Calculated properties

r2SCAN run on L10 manganese aluminum finished: bare conduction-electron plasma energy E_p = 4.12 eV, minimum unscreened ħω_p over polarizations = 3.29 eV, lowest bulk plasmon energy = 17.49 eV, negative of the ratio of the real to the imaginary part of the permittivity at 633 nm = 0.02, solar absorptance α_s (opaque) = 44 %, visible light transmittance of a 10 nm film = 28 %
r2SCAN run on HfTaCAs [No. 186] finished: bare conduction-electron plasma energy E_p = 2.92 eV, minimum unscreened ħω_p over polarizations = 2.71 eV, lowest bulk plasmon energy = 21.22 eV, negative of the ratio of the real to the imaginary part of the permittivity at 633 nm = 0.02, solar absorptance α_s (opaque) = 46 %, visible light transmittance of a 10 nm film = 29 %
r2SCAN run on Sr2NiCuGe4 [Amm2] finished: bare conduction-electron plasma energy E_p = 4.30 eV, minimum unscreened ħω_p over polarizations = 3.25 eV, lowest bulk plasmon energy = 13.75 eV, solar absorptance α_s (opaque) = 45 %, visible light transmittance of a 10 nm film = 38 %, width of the hyperbolic region = 0.00 eV
r2SCAN run on CrNiIr6 [No. 123] finished: bare conduction-electron plasma energy E_p = 6.64 eV, minimum unscreened ħω_p over polarizations = 6.36 eV, negative of the ratio of the real to the imaginary part of the permittivity at 633 nm = 0.34, solar absorptance α_s (opaque) = 26 %, visible light transmittance of a 10 nm film = 9 %, width of the hyperbolic region = 0.00 eV
r2SCAN run on YPd5Sn [No. 123] finished: bare conduction-electron plasma energy E_p = 4.01 eV, minimum unscreened ħω_p over polarizations = 3.78 eV, interband transition threshold = 0.31 eV, negative of the ratio of the real to the imaginary part of the permittivity at 633 nm = 0.01, solar absorptance α_s (opaque) = 45 %, visible light transmittance of a 10 nm film = 19 %
r2SCAN run on CaAu2Ga2 [I4/mmm] finished: bare conduction-electron plasma energy E_p = 6.47 eV, minimum unscreened ħω_p over polarizations = 5.56 eV, lowest bulk plasmon energy = 11.82 eV, negative of the ratio of the real to the imaginary part of the permittivity at 633 nm = 1.0, solar absorptance α_s (opaque) = 27 %, visible light transmittance of a 10 nm film = 31 %
r2SCAN run on Hf2NbC3 [No. 164] finished: bare conduction-electron plasma energy E_p = 4.79 eV, minimum unscreened ħω_p over polarizations = 4.66 eV, lowest bulk plasmon energy = 21.93 eV, solar absorptance α_s (opaque) = 52 %, visible light transmittance of a 10 nm film = 40 %, width of the hyperbolic region = 0.00 eV
r2SCAN run on CaCu6Sb4 [No. 174] finished: bare conduction-electron plasma energy E_p = 3.86 eV, lowest bulk plasmon energy = 14.83 eV, negative of the ratio of the real to the imaginary part of the permittivity at 633 nm = 0.10, solar absorptance α_s (opaque) = 36 %, visible light transmittance of a 10 nm film = 25 %, width of the hyperbolic region = 0.00 eV
r2SCAN run on SrNi2Si3 [Cmcm] finished: bare conduction-electron plasma energy E_p = 2.31 eV, minimum unscreened ħω_p over polarizations = 1.78 eV, lowest bulk plasmon energy = 16.34 eV, negative of the ratio of the real to the imaginary part of the permittivity at 633 nm = 0.06, solar absorptance α_s (opaque) = 44 %, visible light transmittance of a 10 nm film = 26 %
r2SCAN run on YAgAs2 [Pnma] finished: bare conduction-electron plasma energy E_p = 2.36 eV, minimum unscreened ħω_p over polarizations = 0.73 eV, lowest bulk plasmon energy = 15.26 eV, solar absorptance α_s (opaque) = 51 %, visible light transmittance of a 10 nm film = 21 %, width of the hyperbolic region = 0.00 eV
r2SCAN run on Ti2V2Ga3 [Cmmm] finished: bare conduction-electron plasma energy E_p = 3.87 eV, minimum unscreened ħω_p over polarizations = 2.98 eV, lowest bulk plasmon energy = 16.35 eV, solar absorptance α_s (opaque) = 43 %, visible light transmittance of a 10 nm film = 21 %, width of the hyperbolic region = 0.00 eV
r2SCAN run on Hf2Ni2Si3 [No. 63] finished: bare conduction-electron plasma energy E_p = 2.45 eV, minimum unscreened ħω_p over polarizations = 1.81 eV, lowest bulk plasmon energy = 19.34 eV, solar absorptance α_s (opaque) = 46 %, visible light transmittance of a 10 nm film = 21 %, width of the hyperbolic region = 0.00 eV
r2SCAN+rVV10 run on Ba2PdBi5 [No. 107] finished: bare conduction-electron plasma energy E_p = 3.79 eV, minimum unscreened ħω_p over polarizations = 3.05 eV, lowest bulk plasmon energy = 10.08 eV, negative of the ratio of the real to the imaginary part of the permittivity at 633 nm = 0.48, solar absorptance α_s (opaque) = 39 %, visible light transmittance of a 10 nm film = 34 %
r2SCAN run on Sr3Ni2Cu4P6 [No. 71] finished: bare conduction-electron plasma energy E_p = 3.70 eV, minimum unscreened ħω_p over polarizations = 3.17 eV, lowest bulk plasmon energy = 16.02 eV, negative of the ratio of the real to the imaginary part of the permittivity at 633 nm = 0.27, solar absorptance α_s (opaque) = 48 %, visible light transmittance of a 10 nm film = 56 %
r2SCAN run on Ca2NiSi2 [No. 12] finished: bare conduction-electron plasma energy E_p = 3.59 eV, minimum unscreened ħω_p over polarizations = 2.34 eV, lowest bulk plasmon energy = 14.25 eV, solar absorptance α_s (opaque) = 50 %, visible light transmittance of a 10 nm film = 31 %, width of the hyperbolic region = 0.00 eV
r2SCAN run on Hf3Au2Zn4 [No. 12] finished: bare conduction-electron plasma energy E_p = 4.38 eV, minimum unscreened ħω_p over polarizations = 3.37 eV, lowest bulk plasmon energy = 14.93 eV, negative of the ratio of the real to the imaginary part of the permittivity at 633 nm = 0.06, solar absorptance α_s (opaque) = 43 %, visible light transmittance of a 10 nm film = 25 %